{"compound": "Ga5NAs4(100)", "space_group": "Imm2, orthorhombic", "system": "t_film = 7.7 Å", "method": "r2SCAN meta-GGA", "average nearest-neighbor distance ⟨d_NN⟩ [angstrom]": 2.225, "z_max − z_min of the slab's atomic positions [angstrom]": 6.514, "smallest interatomic separation [angstrom]": 1.867}
{"compound": "AuAg2(100)", "space_group": "Immm, orthorhombic", "system": "t_film = 10.0 Å", "method": "r2SCAN meta-GGA", "surface energy per unit area [J/m^2]": 1.07}
{"compound": "Ta2Nb4CN5", "space_group": "Pmm2, orthorhombic", "system": "hafnium at the tantalum position (HfTa) (next to 6 N), 1 out of 8", "method": "r²SCAN+SOC", "near-Fermi-level density of states (DOS, window half-width ≈ 0.4 eV) [states/eV per atom]": 0.338}
{"compound": "ZnN6", "space_group": "P1, triclinic", "system": "indium at the zinc position (InZn), 1 out of 4", "method": "r2SCAN meta-GGA", "substitutional energy [eV]": 1.51}
{"compound": "LaAu6", "space_group": "C2/c, monoclinic", "method": "DFT (PBEsol)", "atomic volume [Å³ per atom]": 19.4}
{"compound": "TiPt5(100)", "space_group": "Cmmm, orthorhombic", "system": "t_film = 3.9 Å", "method": "r2SCAN meta-GGA", "surface energy per unit area [J/m^2]": 2.25}
{"compound": "Nb3Rh", "space_group": "Pm-3n", "system": "Sb substituting for Rh, 1 in 8", "method": "HSE06 hybrid DFT", "near-Fermi-level density of states (DOS, window half-width ≈ 0.4 eV) [states/eV per atom]": 0.589}
{"compound": "orthorhombic BaTiO3", "method": "HISS", "computed largest E_g near the Fermi energy [eV]": 4.457, "computed gap between the highest occupied and lowest unoccupied levels [eV]": 4.457, "experiment": "BaTiO3 (tetragonal, P4mm): band gap = 3.2 eV"}
{"compound": "Sr3Ta2TiO9", "space_group": "P-3m1", "system": "N substituting for O (next to 2 Ta), 3.7% N", "method": "OFR2", "near-Fermi-level density of states (DOS, window half-width ≈ 0.4 eV) [states/eV per atom]": 0.215}
{"compound": "SrBe2PAs(100)", "space_group": "I4mm, tetragonal", "system": "t_film = 7.4 Å", "method": "HSE03", "remark": "doubtful: it includes the strain energy of another functional's geometry", "surface energy per unit area [J/m^2]": 0.65}
{"compound": "La3FeAu(010)", "space_group": "C2/m, monoclinic", "system": "t_film = 7.7 Å", "method": "HISS", "remark": "doubtful: it includes the strain energy of another functional's geometry", "surface energy per unit area [J/m^2]": 0.99}
{"compound": "Hf2NbC3(001)", "space_group": "I4/mmm, tetragonal", "system": "t_film = 20.4 Å", "method": "HSE06 hybrid DFT", "remark": "doubtful: it includes the strain energy of another functional's geometry", "surface energy per unit area [J/m^2]": 1.82}